Simulation summary

Q: What does HSE06 on r²SCAN+rVV10 geometries give for Hf0.5Zr0.5O2 with the monoclinic P21/c structure, Sc acceptors on 6.25% of the cation sublattice, O-site vacancies (1.56%) providing charge compensation (in-plane lattice fixed to the polar phase's (111) plane at +3% biaxial strain, most stable orientation of this phase, one Hf15Zr15Sc2O63 special quasirandom structure) (remark: not checked against measurements)?
A: The total energy relative to the ferroelectric orthorhombic (Pca2_1) film is -43.4 meV per formula unit.

Q: What does r2SCAN give for polar orthorhombic HfO2 (space group 29) with cation-site Sr at 3.12% and compensating O vacancies on 1.56% of the O sublattice (in-plane lattice fixed to the polar phase's (001) plane at -2% biaxial strain, most stable orientation of this phase, one Hf31SrO63 special quasirandom structure) (remark: not checked against measurements)?
A: The total energy relative to the ferroelectric orthorhombic (Pca2_1) film is -23.3 meV per formula unit.